Simulation summary

Formula & Symmetry & Functional & Result \\
\hline
IrPtIn$_2$ & P4/mmm & r2SCAN meta-GGA & 5d-projected electron count per Ir site in the occupied bands 8.2; DOS-weighted average of E − E$_F$ over occupied Ir 5d states -2.76 eV; 5d-projected electron count per Pt site in the occupied bands 9.1; DOS-weighted average of E − E$_F$ over occupied Pt 5d states -3.60 eV; 5s-projected electron count per In site in the occupied bands 1.0; DOS-weighted average of E − E$_F$ over occupied In 5s states -7.37 eV \\
NaGeH & P2$_1$/m & r2SCAN meta-GGA & 4s-projected electron count per Ge site in the occupied bands 1.5; occupied Ge 4s band center relative to the valence band maximum -8.39 eV; 4p-projected electron count per Ge site in the occupied bands 3.0; occupied Ge 4p band center relative to the valence band maximum -3.04 eV; 1s-projected electron count per H site in the occupied bands 1.2; occupied H 1s band center relative to the valence band maximum -6.03 eV \\
NiFe(BO$_3$)$_2$ & R$\bar{3}$ & r2SCAN+U & 3d-projected electron count per Ni site in the occupied bands 8.1; DOS-weighted average of E − E$_F$ over occupied Ni 3d states -3.00 eV; 3d-projected electron count per Fe site in the occupied bands 5.6; DOS-weighted average of E − E$_F$ over occupied Fe 3d states -6.28 eV; 2p-projected electron count per B site in the occupied bands 1.0; DOS-weighted average of E − E$_F$ over occupied B 2p states -5.17 eV \\
ZrCuSiAs-type LaZnAsO & P4/nmm & r2SCAN meta-GGA & 4s-projected electron count per As site in the occupied bands 1.7; occupied As 4s band center relative to the valence band maximum -10.71 eV; 4p-projected electron count per As site in the occupied bands 4.4; occupied As 4p band center relative to the valence band maximum -2.53 eV; 2p-projected electron count per O site in the occupied bands 4.7; occupied O 2p band center relative to the valence band maximum -3.75 eV \\
Mn$_3$Sb(PO$_4$)$_4$ & Cm & r2SCAN+U & 3p-projected electron count per P site in the occupied bands 1.0; DOS-weighted average of E − E$_F$ over occupied P 3p states -6.81 eV; 2p-projected electron count per O site in the occupied bands 5.0; DOS-weighted average of E − E$_F$ over occupied O 2p states -4.68 eV \\
BaB$_2$H$_6$ & R3m & r2SCAN+rVV10 & 5p-projected electron count per Ba site in the occupied bands 6.0; occupied Ba 5p band center relative to the valence band maximum -11.84 eV; 2p-projected electron count per B site in the occupied bands 2.9; occupied B 2p band center relative to the valence band maximum -2.06 eV; 1s-projected electron count per H site in the occupied bands 1.0; occupied H 1s band center relative to the valence band maximum -3.45 eV \\
CuPtTe4 & P2/m & r2SCAN+rVV10 & 3d-projected electron count per Cu site in the occupied bands 9.7; DOS-weighted average of E − E$_F$ over occupied Cu 3d states -3.33 eV; 5d-projected electron count per Pt site in the occupied bands 8.8; DOS-weighted average of E − E$_F$ over occupied Pt 5d states -4.16 eV; 5s-projected electron count per Te site in the occupied bands 1.9; DOS-weighted average of E − E$_F$ over occupied Te 5s states -11.71 eV \\
La$_2$MgCu$_3$ & P$\bar{3}$m1 & r2SCAN meta-GGA & 5d-projected electron count per La site in the occupied bands 2.7; DOS-weighted average of E − E$_F$ over occupied La 5d states -1.94 eV; 4f-projected electron count per La site in the occupied bands 0.2; DOS-weighted average of E − E$_F$ over occupied La 4f states -1.70 eV; 3d-projected electron count per Cu site in the occupied bands 9.7; DOS-weighted average of E − E$_F$ over occupied Cu 3d states -3.02 eV \\
C$_{10}$H$_{10}$O$_5$Pb & P$\bar{1}$ & r2SCAN+rVV10 & 6s-projected electron count per Pb site in the occupied bands 1.9; occupied Pb 6s band center relative to the valence band maximum -5.24 eV; 6p-projected electron count per Pb site in the occupied bands 0.9; occupied Pb 6p band center relative to the valence band maximum -3.71 eV; 1s-projected electron count per H site in the occupied bands 0.6; occupied H 1s band center relative to the valence band maximum -5.49 eV \\
ScZr2InC & P4/mmm & r2SCAN meta-GGA & 3d-projected electron count per Sc site in the occupied bands 1.8; DOS-weighted average of E − E$_F$ over occupied Sc 3d states -2.17 eV; 4d-projected electron count per Zr site in the occupied bands 3.0; DOS-weighted average of E − E$_F$ over occupied Zr 4d states -2.35 eV; 5s-projected electron count per In site in the occupied bands 1.2; DOS-weighted average of E − E$_F$ over occupied In 5s states -6.33 eV \\
LiBaScSe$_3$ & Cmcm & r2SCAN meta-GGA & 5p-projected electron count per Ba site in the occupied bands 6.0; occupied Ba 5p band center relative to the valence band maximum -12.65 eV; 3d-projected electron count per Sc site in the occupied bands 1.6; 4p-projected electron count per Se site in the occupied bands 5.1; occupied Se 4p band center relative to the valence band maximum -1.92 eV \\
NbPd$_2$Zn$_3$ & P4/mmm & r2SCAN meta-GGA & 4d-projected electron count per Nb site in the occupied bands 4.8; DOS-weighted average of E − E$_F$ over occupied Nb 4d states -1.86 eV; 4d-projected electron count per Pd site in the occupied bands 9.6; DOS-weighted average of E − E$_F$ over occupied Pd 4d states -3.19 eV; 3d-projected electron count per Zn site in the occupied bands 10; DOS-weighted average of E − E$_F$ over occupied Zn 3d states -7.30 eV \\
C$_{13}$H$_9$F$_4$I$_2$NOS & P2$_1$ & r2SCAN+rVV10 & 2p-projected electron count per F site in the occupied bands 5.2; occupied F 2p band center relative to the valence band maximum -6.52 eV \\
Ag$_9$Au$_2$Zn & P4/mmm & r2SCAN meta-GGA & 4d-projected electron count per Ag site in the occupied bands 9.9; DOS-weighted average of E − E$_F$ over occupied Ag 4d states -4.83 eV; 5d-projected electron count per Au site in the occupied bands 9.8; DOS-weighted average of E − E$_F$ over occupied Au 5d states -4.33 eV; 3d-projected electron count per Zn site in the occupied bands 10; DOS-weighted average of E − E$_F$ over occupied Zn 3d states -7.69 eV \\
K$_3$NaOs$_2$O$_8$ & P$\bar{3}$m1 & r2SCAN meta-GGA & 3p-projected electron count per K site in the occupied bands 6.0; occupied K 3p band center relative to the valence band maximum -13.90 eV; 5d-projected electron count per Os site in the occupied bands 5.1; occupied Os 5d band center relative to the valence band maximum -6.13 eV; 2p-projected electron count per O site in the occupied bands 4.9; occupied O 2p band center relative to the valence band maximum -4.60 eV \\
CoZnSn & Cmcm & r2SCAN meta-GGA & 3d-projected electron count per Co site in the occupied bands 8.1; DOS-weighted average of E − E$_F$ over occupied Co 3d states -1.64 eV; 3d-projected electron count per Zn site in the occupied bands 10; DOS-weighted average of E − E$_F$ over occupied Zn 3d states -7.62 eV; 5s-projected electron count per Sn site in the occupied bands 1.6; DOS-weighted average of E − E$_F$ over occupied Sn 5s states -7.59 eV \\
Ni$_2$CuSn & Pmmn & r2SCAN meta-GGA & 3d-projected electron count per Ni site in the occupied bands 9.0; DOS-weighted average of E − E$_F$ over occupied Ni 3d states -1.86 eV; 3d-projected electron count per Cu site in the occupied bands 9.7; DOS-weighted average of E − E$_F$ over occupied Cu 3d states -3.23 eV; 5s-projected electron count per Sn site in the occupied bands 1.4; DOS-weighted average of E − E$_F$ over occupied Sn 5s states -8.77 eV \\
YOF & P2$_1$/c & r2SCAN meta-GGA & 4d-projected electron count per Y site in the occupied bands 1.1; occupied Y 4d band center relative to the valence band maximum -2.48 eV; 2p-projected electron count per O site in the occupied bands 4.9; occupied O 2p band center relative to the valence band maximum -1.30 eV; 2p-projected electron count per F site in the occupied bands 5.6; occupied F 2p band center relative to the valence band maximum -3.81 eV \\
Y$_3$RhCu$_2$ & P$\bar{3}$m1 & r2SCAN meta-GGA & 4d-projected electron count per Y site in the occupied bands 2.2; DOS-weighted average of E − E$_F$ over occupied Y 4d states -2.12 eV; 4d-projected electron count per Rh site in the occupied bands 8.4; DOS-weighted average of E − E$_F$ over occupied Rh 4d states -2.39 eV; 3d-projected electron count per Cu site in the occupied bands 9.7; DOS-weighted average of E − E$_F$ over occupied Cu 3d states -3.16 eV \\
CuV$_2$Te$_2$O$_{10}$ & P$\bar{1}$ & r2SCAN+U & 3d-projected electron count per Cu site in the occupied bands 9.1; occupied Cu 3d band center relative to the valence band maximum -3.46 eV; 3d-projected electron count per V site in the occupied bands 2.9; occupied V 3d band center relative to the valence band maximum -3.71 eV; 5s-projected electron count per Te site in the occupied bands 1.4; occupied Te 5s band center relative to the valence band maximum -8.13 eV \\
Hf$_2$Pd$_9$Al & P4/mmm & r2SCAN meta-GGA & 5d-projected electron count per Hf site in the occupied bands 2.7; DOS-weighted average of E − E$_F$ over occupied Hf 5d states -3.18 eV; 4d-projected electron count per Pd site in the occupied bands 9.3; DOS-weighted average of E − E$_F$ over occupied Pd 4d states -3.03 eV; 3p-projected electron count per Al site in the occupied bands 1.9; DOS-weighted average of E − E$_F$ over occupied Al 3p states -3.90 eV \\
ScPtAs & F-43m & r2SCAN meta-GGA & 3d-projected electron count per Sc site in the occupied bands 1.8; DOS-weighted average of E − E$_F$ over occupied Sc 3d states -2.93 eV; 5d-projected electron count per Pt site in the occupied bands 8.9; DOS-weighted average of E − E$_F$ over occupied Pt 5d states -4.22 eV; 4s-projected electron count per As site in the occupied bands 1.7; DOS-weighted average of E − E$_F$ over occupied As 4s states -11.90 eV \\
V$_3$WCr$_4$ & P4/mmm & r2SCAN meta-GGA & 3d-projected electron count per V site in the occupied bands 3.9; DOS-weighted average of E − E$_F$ over occupied V 3d states -1.56 eV; 5d-projected electron count per W site in the occupied bands 4.9; DOS-weighted average of E − E$_F$ over occupied W 5d states -2.81 eV; 3d-projected electron count per Cr site in the occupied bands 5.2; DOS-weighted average of E − E$_F$ over occupied Cr 3d states -1.68 eV \\
Y$_2$Sc$_3$Ir$_2$ & C2/m & r2SCAN meta-GGA & 4d-projected electron count per Y site in the occupied bands 2.0; DOS-weighted average of E − E$_F$ over occupied Y 4d states -1.88 eV; 3d-projected electron count per Sc site in the occupied bands 1.8; DOS-weighted average of E − E$_F$ over occupied Sc 3d states -1.98 eV; 5d-projected electron count per Ir site in the occupied bands 8.2; DOS-weighted average of E − E$_F$ over occupied Ir 5d states -2.95 eV \\